{"formula": "Y2ScCu3", "sg": "P4/mmm", "case": "(110) surface, 9.5 Å film", "xc": "r²SCAN+D3(BJ)-ATM", "work function [eV]": 3.31}
{"formula": "Ni₂Fe₂Mn", "sg": "R3̄m, #166", "case": "(0001) facet, d_slab = 4.0 Å", "xc": "r²SCAN+rVV10", "work function [eV]": 3.67}
{"formula": "ZnZr₂N", "sg": "R3̄m, #166", "case": "(112̄0) facet, d_slab = 4.9 Å", "xc": "hybrid DFT (HSE06)", "work function [eV]": 3.54}
{"formula": "MoTa₂N₃", "sg": "P6̄m2, #187", "case": "(112̄0) facet, d_slab = 5.8 Å", "xc": "hybrid DFT (HSE06)", "work function [eV]": 4.55}
{"formula": "In₂Ni₂Ca", "sg": "C2/m, #12", "case": "(010) facet, d_slab = 11.9 Å", "xc": "DFT (PBEsol)", "work function [eV]": 3.80}
{"formula": "Co₄Fe₂CGe₂", "sg": "I4/mmm, #139", "case": "(101) facet, d_slab = 8.3 Å", "xc": "DFT (r2SCAN)", "remark": "doubtful", "work function [eV]": 4.68}
{"formula": "iron tetranitride", "sg": "P1̄, #2", "case": "(110) facet, d_slab = 5.3 Å", "xc": "DFT (r2SCAN)", "work function [eV]": 5.19}
{"formula": "CoSeBr", "sg": "Pmmn, #59", "case": "freestanding sheet, 2 ML", "xc": "DFT (r2SCAN)", "work function [eV]": 6.04}